Calculated properties

With HISS, we obtain for the (100) Sc4SiPS2 surface (space group I-4m2) (d_slab = 10.5 Å) a calculated band gap of 0.0 eV.
With DFT-PBEsol, we obtain for the (010) surface of Ni6GaAl5 (space group Cmmm) (6.1 Å film) a calculated band gap of 0.0 eV.
Calculations on the (010) HfW3C4 surface (space group C2/m) (d_slab = 4.7 Å) with DFT-HSE06 yield a calculated band gap of 0.0 eV.
With DFT-HSE06, we obtain for the (100) CrB-type MoB surface (d_slab = 6.3 Å) a calculated band gap of 0.0 eV. In experiments on bulk MoB (β, Cmcm), the band gap is 0 eV (metallic, no gap).
With DFT-r2SCAN, we obtain for Sc2PAs (space group P6_3/mmc) a calculated band gap of 0.0 eV.
Calculations on In3GaAl3N7 (space group Cm) with DFT-r2SCAN yield a calculated band gap of 1.4 eV.
Calculations on layered LiRhO2 (space group R-3m) with N12-SX yield a calculated band gap of 3.6 eV.
With HSEsol, we obtain for BaZnOS (space group Pca2_1) (remark: doubtful: differences from other cells or methods may come from unequal k-meshes, smearings or other settings) a calculated band gap of 2.9 eV. In the lab, BaZnOS (orthorhombic) shows a band gap of 3.9 eV.
Calculations on a (10-10) thin film of MgLaCu2 (thickness of about 8 Å, with substitution of the outermost Cu by Co) with DFT-HSE06 yield a calculated band gap of 0.0 eV.
Calculations on the (110) SrPtO3 surface (space group Cmcm) (d_slab = 6.1 Å) with DFT-PBEsol yield a calculated band gap of 0.0 eV.
With DFT-HSE06, we obtain for a (110) thin film of Au4Si (slab thickness of about 8 Å) a calculated band gap of 0.0 eV.
Calculations on a (100) thin film of LaIr2Al2 (~8 Å thick, indexed on the ordered crystal's axes) with HISS yield a calculated band gap of 0.0 eV.
Calculations on a freestanding sheet of Zr3TiSe2Te6 (space group P2/m) (1-layer) with rev-vdW-DF2 yield a calculated band gap of 0.0 eV.
Calculations on La8Si7Ge (space group Cm) with DFT-HSE06 yield a calculated band gap of 0.0 eV.
With DFT-PBEsol, we obtain for Cu4Cd2Si2TeSe7 (space group Cm) a calculated band gap of 0.0 eV.
With DFT-r2SCAN, we obtain for ScCuSnS3 (space group Cmc2_1) a calculated band gap of 1.3 eV.
With DFT-HSE06, we obtain for the (10-10) BaRh2In surface (space group R-3m) (d_slab = 4.0 Å) a calculated band gap of 0.0 eV.
Calculations on Ga2Si2O7 (space group C2/m) with DFT-HSE06 yield a calculated band gap of 5.7 eV.
Calculations on the (010) Ba2HgAsSb surface (space group P2_1/m) (d_slab = 14.1 Å) with DFT-r2SCAN yield a calculated band gap of 1.0 eV.
Calculations on a (111) thin film of Cu3Sn (thickness of about 9 Å, with substitution of the outermost Sn by Pt) with DFT-HSE06 yield a calculated band gap of 0.0 eV.
Calculations on half-Heusler TiNiGe (space group F-43m) with sX-LDA yield a calculated band gap of 0.2 eV.
Calculations on CaAgGe2 (space group Pnma) with DFT-HSE06 yield a calculated band gap of 0.0 eV.
With HISS, we obtain for the (11-20) Sc4Pt2CuZn surface (space group R-3m) (d_slab = 6.9 Å) a calculated band gap of 0.0 eV.
With DFT (LDA), we obtain for the (110) IrAl3 surface (space group Pnma) (d_slab = 7.8 Å) a calculated band gap of 0.0 eV.
With DFT-HSE06, we obtain for the (10-10) Sc3Rh4Cu surface (space group R-3m) (d_slab = 5.1 Å) a calculated band gap of 0.0 eV.
With DFT-HSE06, we obtain for the (110) SrPbSe2 surface (space group P4/mmm) (d_slab = 9.2 Å) a calculated band gap of 1.5 eV.
Calculations on the (110) Sc3PdNi2 surface (space group P4/mmm) (d_slab = 9.0 Å) with DFT-PBEsol yield a calculated band gap of 0.0 eV.
Calculations on Ba2MoS4 (space group I4/mmm) with DFT-HSE06 (remark: doubtful: a missing or small moment may come from starting with too little spin, or none) yield a calculated band gap of 0.0 eV.
Calculations on the (11-20) surface of Ti4GeC2Bi (space group P-6m2) (4.7 Å film) with PBEsol+DMFT yield a calculated band gap of 0.0 eV.
Calculations on the (10-11) KSnF3 surface (space group R-3) (d_slab = 21.4 Å) with DFT (LDA) yield a calculated band gap of 3.7 eV.
Calculations on the (110) Y3CoTe surface (space group P2_1/m) (d_slab = 10.4 Å) with DFT-HSE06 yield a calculated band gap of 0.0 eV.
With DFT-HSE06, we obtain for the (100) YPd3Au4 surface (space group I4/mmm) (d_slab = 10.2 Å) a calculated band gap of 0.0 eV.